- BaRhPtBi2 in P21/m: r²SCAN+rVV10 interband ε2 at 0.5 eV 42, interband ε2 at 0.75 eV 42, interband ε2 at 1 eV 37, interband ε2 at 1.25 eV 27, interband ε2 at 1.5 eV 20, interband ε2 at 2 eV 12
- ScZnGa2 in Cmcm: r2SCAN interband ε2 at 0.5 eV 37, interband ε2 at 0.75 eV 38, interband ε2 at 1 eV 39, interband ε2 at 1.25 eV 27, interband ε2 at 1.5 eV 26, interband ε2 at 2 eV 24
- Ruddlesden-Popper Sr3Co2O7: r²SCAN+U interband ε2 at 0.5 eV 6.4, interband ε2 at 0.75 eV 8.5, interband ε2 at 1 eV 6.1, interband ε2 at 1.25 eV 8.2, interband ε2 at 1.5 eV 8.2, interband ε2 at 2 eV 9.6
- Hf2ZrPd2 in No. 127: r2SCAN interband ε2 at 0.5 eV 72, interband ε2 at 0.75 eV 61, interband ε2 at 1 eV 57, interband ε2 at 1.25 eV 42, interband ε2 at 1.5 eV 34, interband ε2 at 2 eV 20
- La6Sb2Se3S in C2/m: r²SCAN+rVV10 interband ε2 at 0.5 eV 36, interband ε2 at 0.75 eV 9.2, interband ε2 at 1 eV 3.7, interband ε2 at 1.25 eV 2.1, interband ε2 at 1.5 eV 1.7, interband ε2 at 2 eV 3.6
- YTa2Ga4 in No. 139: r2SCAN interband ε2 at 3 eV 20, interband ε2 at 5 eV 11
- Ba3Ga4Ge4 in No. 12: r2SCAN interband ε2 at 0.5 eV 37, interband ε2 at 0.75 eV 27, interband ε2 at 1 eV 19, interband ε2 at 1.25 eV 18, interband ε2 at 1.5 eV 18, interband ε2 at 2 eV 18
- NiIr in No. 187: r2SCAN interband ε2 at 3 eV 18, interband ε2 at 5 eV 6.2
- YScS in No. 59: r2SCAN interband ε2 at 3 eV 6.1, interband ε2 at 5 eV 4.7
- Hf3C2O in No. 12: r2SCAN interband ε2 at 3 eV 4.6, interband ε2 at 5 eV 7.0
- Sr2AuSn3 in No. 69: r2SCAN interband ε2 at 3 eV 13, interband ε2 at 5 eV 5.0
- Y2AgSi2 in No. 127: r2SCAN interband ε2 at 0.5 eV 31, interband ε2 at 0.75 eV 27, interband ε2 at 1 eV 22, interband ε2 at 1.25 eV 18, interband ε2 at 1.5 eV 14, interband ε2 at 2 eV 14
- Ti5N3H2 in No. 166: r2SCAN interband ε2 at 0.5 eV 94, interband ε2 at 0.75 eV 51, interband ε2 at 1 eV 30, interband ε2 at 1.25 eV 32, interband ε2 at 1.5 eV 30, interband ε2 at 2 eV 26
- Hf3Ir2Zn in P4/mmm: r2SCAN interband ε2 at 3 eV 11, interband ε2 at 5 eV 13
- Ca2Pt2Al3Sn in Cm: r2SCAN interband ε2 at 3 eV 13, interband ε2 at 5 eV 5.1
- TiPS in No. 71: r2SCAN interband ε2 at 0.5 eV 34, interband ε2 at 0.75 eV 16, interband ε2 at 1 eV 9.9, interband ε2 at 1.25 eV 8.6, interband ε2 at 1.5 eV 11, interband ε2 at 2 eV 13